Simulation summary

CrPd14Sn (P4/mmm) by r²SCAN with spin–orbit coupling => orbital moment per Cr atom (M ∥ c) 0.026 μB, Cr orbital moment for magnetization along the a axis 0.034 μB
AuMn₂NNi (P4/mmm, tetragonal) by DFT (r2SCAN) => zz component of the Au electric-field-gradient tensor in its principal axis system -6.83 ×10²¹ V/m², quadrupole asymmetry parameter for gold 0.00, unsigned quadrupole coupling constant (QCC) of Au 90.3 MHz, highest pure quadrupole resonance frequency of gold 45.2 MHz
Ba3Sc4O9 (R-3m), Ba on Sc's site, site 6c at 0 0 0.16, in the growth that favours it most by r²SCAN with HSE06 band edges (remark: further charges may be stable) => formation energy at the VBM for charge state 0 2.70 eV, formation energy at the VBM for charge state -1 4.03 eV
C₄HgN₄Se₄Zn (I4̄, tetragonal) by DFT (r2SCAN) => zz component of the Hg electric-field-gradient tensor in its principal axis system 3.43 ×10²¹ V/m², quadrupole asymmetry parameter for mercury 0.00, unsigned quadrupole coupling constant (QCC) of Hg 32.1 MHz, highest pure quadrupole resonance frequency of mercury 16.1 MHz
Ba₂Ga₆Ir (P3̄m1, trigonal) by DFT (r2SCAN) => unsigned quadrupole coupling constant (QCC) of Ir 60.5 MHz, highest pure quadrupole resonance frequency of iridium 30.3 MHz
YAuZn4 (Cmcm) by DFT (r2SCAN) => zz component of the Au electric-field-gradient tensor in its principal axis system -18.3 ×10²¹ V/m², quadrupole asymmetry parameter for gold 0.39, unsigned quadrupole coupling constant (QCC) of Au 243 MHz, highest pure quadrupole resonance frequency of gold 124 MHz
CNY₄ (Imma, orthorhombic) by DFT (r2SCAN) => Drude plasma energy ħΩ_p 2.08 eV, square root of the mean-square Fermi velocity 2.63 ×10⁵ m/s, product of electrical resistivity ρ and carrier mean free path λ 31.1 ×10⁻¹⁶ Ω m², minimum plasma frequency 1.70 eV, maximum Drude plasma frequency 2.35 eV, ρ_0λ along the best axis 25.4 ×10⁻¹⁶ Ω m²
ScIr3Si7 (R-3c) by DFT (r2SCAN) => zz component of the Ir electric-field-gradient tensor in its principal axis system -10.0 ×10²¹ V/m², quadrupole asymmetry parameter for iridium 0.64
Mo₂Se₄Te₂W (P3m1, trigonal), hole-type charge carriers by r²SCAN with spin–orbit coupling (remark: The undoped crystal's own electrons and holes change the coefficient by 10 μV/K or more up to 10¹⁹ per cm³ at 600 K and up to 10²⁰ at 900 K, and the second set's often at heavier doping and lower temperature too. Those values, of which some even have their sign reversed, hang on the gap, and on giving electrons and holes the same relaxation time. r2SCAN usually makes a gap too narrow. HSE06 gives these bands a gap of 0.69 eV) => maximum power factor divided by relaxation time at 300 K 10 ×10¹⁰ W/(m K² s), maximum power factor divided by relaxation time at 600 K 16 ×10¹⁰ W/(m K² s), maximum power factor divided by relaxation time at 900 K 20 ×10¹⁰ W/(m K² s)
NaPb2IO6 (P21/c) by DFT (r2SCAN) => root-mean-square displacement of Na along one axis at 0 K 0.062 Å, root-mean-square displacement of Pb along one axis at 0 K 0.038 Å, root-mean-square displacement of I along one axis at 0 K 0.031 Å, root-mean-square displacement of O along one axis at 0 K 0.064 Å
Ca₃Sb₃Sr₂ (P6₃/mcm, hexagonal) by r²SCAN+rVV10 => interstitial electron count per f.u. 0.18
NiPt₄Rh₄ (I4/mmm, tetragonal) by DFT (r2SCAN) => zz component of the Pt electric-field-gradient tensor in its principal axis system 1.59 ×10²¹ V/m², quadrupole asymmetry parameter for platinum 0.32
AuBaIn₂Si (I4mm, tetragonal), 197Au Mössbauer spectrum by DFT (r2SCAN) => nuclear quadrupole splitting of Au -1.64 mm/s, zz component of the Au electric-field-gradient tensor in its principal axis system -15.5 ×10²¹ V/m², quadrupole asymmetry parameter for gold 0.00
IrSSi (P2₁/c, monoclinic), 193Ir Mössbauer spectrum by DFT (r2SCAN) => nuclear quadrupole splitting of Ir 2.47 mm/s, zz component of the Ir electric-field-gradient tensor in its principal axis system 15.8 ×10²¹ V/m², quadrupole asymmetry parameter for iridium 0.29
calcium pyrotantalate (C2/m, monoclinic), interstitial oxygen (Oᵢ) by r²SCAN with HSE06 band edges => PL band width W(300 K) for hole capture by the -1 state 0.84 eV
KLi₃Np₂S₆ (C2/m, monoclinic) by DFT (r2SCAN) => barycentre of the filled part of the S 3p band referenced to the valence band edge E_v -2.06 eV
KTP-type KO₅PSn, nitrogen-for-oxygen substitution (N_O), site 4a at 0.01 0.49 0.42, in the growth that favours it most by r²SCAN with HSE06 band edges => formation energy at the VBM for charge state +2 0.43 eV
IrSc₄Te (Pnma, orthorhombic), 193Ir Mössbauer spectrum by DFT (r2SCAN) => nuclear quadrupole splitting of Ir 3.98 mm/s, zz component of the Ir electric-field-gradient tensor in its principal axis system 24.8 ×10²¹ V/m², quadrupole asymmetry parameter for iridium 0.49
IrNiRh₆ (P4/mmm, tetragonal), 193Ir Mössbauer spectrum by DFT (r2SCAN) => nuclear quadrupole splitting of Ir -0.21 mm/s, zz component of the Ir electric-field-gradient tensor in its principal axis system -1.36 ×10²¹ V/m², quadrupole asymmetry parameter for iridium 0.00
AuFePt₄ (P4/mmm, tetragonal), 197Au Mössbauer spectrum by DFT (r2SCAN) => nuclear quadrupole splitting of Au -0.18 mm/s, zz component of the Au electric-field-gradient tensor in its principal axis system -1.70 ×10²¹ V/m², quadrupole asymmetry parameter for gold 0.00
AuHfN (I4/mmm, tetragonal) by DFT (r2SCAN) => unsigned quadrupole coupling constant (QCC) of Hf 1871 MHz, highest pure quadrupole resonance frequency of hafnium 401 MHz
AlO₂₄P₆Ta₃ (R3, rhombohedral), at 300 K by DFT (r2SCAN) => upper cut-off frequency enclosing 50% of the integrated spectral thermal conductivity κ(ω) for 100 nm grains 65 1/cm, upper cut-off frequency enclosing 90% of the integrated spectral thermal conductivity κ(ω) for 100 nm grains 216 1/cm
cubic pyrochlore Cd₂O₇Re₂ by BLYP => magnetic moment 0.0 μB per atom
AuGeMn₄N₂ (P6̄m2, hexagonal) by r²SCAN with spin–orbit coupling => Au orbital moment for magnetization along the a axis 0.016 μB, N orbital moment for magnetization along the a axis -0.001 μB, m_orb(N) for M ∥ [120] 0.002 μB